Relaxed structures from a DFT study of gaseous Mn(OH)(Me-amd); name: (N,N'-dimethylacetamidinato)(hydroxo)manganese

They can include metastable forms and fragments. An ion may have rearranged or come apart. Learned potentials proposed many of the starting structures.

The neutral form of Mn(OH)(Me-amd) (4 C, 10 H, 1 Mn, 2 N and 1 O atoms, sextet), relaxed in ωB97X-D3(BJ):
18
pbc="F F F"
Mn -1.902 -1.015 -0.226
O -3.53 -1.835 -0.591
H -4.077 -2.343 0.01
C 0.073 0.796 -2.338
N -0.388 0.147 -1.13
C 0.299 0.173 0.006
C 1.623 0.871 0.186
N -0.289 -0.486 1.005
C 0.317 -0.566 2.315
H 0.184 1.89 -2.222
H -0.667 0.629 -3.135
H 1.037 0.394 -2.7
H 2.387 0.146 0.504
H 1.965 1.364 -0.731
H 1.542 1.626 0.984
H 0.456 0.426 2.785
H -0.334 -1.152 2.979
H 1.304 -1.066 2.3

The cation of Mn(OH)(Me-amd) (4 C, 10 H, 1 Mn, 2 N and 1 O atoms, charge +1, quintet), relaxed in ωB97X-D3(BJ):
18
pbc="F F F"
Mn -1.701 -0.793 -0.406
O -2.959 -1.964 -0.198
H -3.595 -2.491 0.293
C 0.118 0.97 -2.386
N -0.42 0.473 -1.126
C 0.262 0.397 0.011
C 1.645 0.892 0.27
N -0.487 -0.253 0.925
C 0.014 -0.796 2.179
H 0.343 2.045 -2.305
H -0.639 0.846 -3.17
H 1.028 0.429 -2.687
H 2.31 0.037 0.473
H 2.039 1.46 -0.58
H 1.644 1.531 1.165
H 0.433 0.018 2.79
H -0.821 -1.239 2.735
H 0.788 -1.564 2.019

The anion of Mn(OH)(Me-amd) (4 C, 10 H, 1 Mn, 2 N and 1 O atoms, charge -1, quintet), relaxed in ωB97X-D3(BJ):
18
pbc="F F F"
Mn -1.996 -1.192 0.145
O -3.534 -1.786 -0.776
H -4.133 -2.305 -0.23
C 0.059 0.779 -2.316
N -0.4 0.127 -1.117
C 0.284 0.162 0.001
C 1.617 0.87 0.171
N -0.272 -0.486 1.032
C 0.368 -0.53 2.321
H 0.164 1.88 -2.213
H -0.679 0.606 -3.116
H 1.031 0.392 -2.69
H 2.388 0.152 0.493
H 1.954 1.354 -0.754
H 1.54 1.635 0.96
H 0.508 0.473 2.778
H -0.265 -1.111 3.008
H 1.364 -1.022 2.302

The neutral form of Mn(Me-amd) (4 C, 9 H, 1 Mn and 2 N atoms, septet), relaxed in ωB97X-D3(BJ):
16
pbc="F F F"
Mn -1.506 -2.262 -0.235
C -1.965 0.766 1.281
N -1.324 -0.285 0.523
C -0.114 -0.156 -0.01
C 0.742 1.081 0.104
N 0.296 -1.236 -0.673
C 1.586 -1.284 -1.321
H -2.126 1.686 0.689
H -1.402 1.044 2.192
H -2.954 0.415 1.608
H 0.967 1.471 -0.9
H 0.258 1.872 0.69
H 1.703 0.827 0.576
H 1.708 -2.263 -1.807
H 2.427 -1.163 -0.612
H 1.701 -0.513 -2.106

The cation of Mn(Me-amd) (4 C, 9 H, 1 Mn and 2 N atoms, charge +1, sextet), relaxed in ωB97X-D3(BJ):
16
pbc="F F F"
Mn -1.406 -2.124 -0.211
C -1.995 0.766 1.285
N -1.328 -0.282 0.526
C -0.107 -0.147 -0.007
C 0.738 1.085 0.101
N 0.306 -1.24 -0.668
C 1.602 -1.312 -1.326
H -2.153 1.671 0.677
H -1.428 1.037 2.19
H -2.98 0.401 1.604
H 0.957 1.469 -0.907
H 0.253 1.873 0.686
H 1.701 0.83 0.569
H 1.71 -2.294 -1.803
H 2.429 -1.191 -0.608
H 1.702 -0.543 -2.109

The anion of Mn(Me-amd) (4 C, 9 H, 1 Mn and 2 N atoms, charge -1, sextet), relaxed in ωB97X-D3(BJ):
16
pbc="F F F"
Mn -1.627 -2.337 -0.289
C 0.081 -0.753 2.333
N -0.391 -0.98 0.994
C -0.108 -0.171 -0.014
C 0.74 1.082 0.117
N -0.629 -0.533 -1.175
C -0.423 0.24 -2.368
H -0.278 0.199 2.777
H 1.188 -0.76 2.423
H -0.294 -1.564 2.978
H 0.152 1.966 -0.18
H 1.109 1.235 1.139
H 1.604 1.025 -0.565
H -0.95 -0.247 -3.205
H 0.645 0.322 -2.666
H -0.817 1.277 -2.301
